Simulation summary

GaAlGe, (110)-oriented film, ≈11-Å-thick layer, indices in the ordered crystal's lattice basis | MS0 | calculated band gap: 0.00 eV
D024 TiPt₃ (0001) surface (P6₃/mmc), film 4.5 angstroms in thickness | optB88-vdW | calculated band gap: 0.00 eV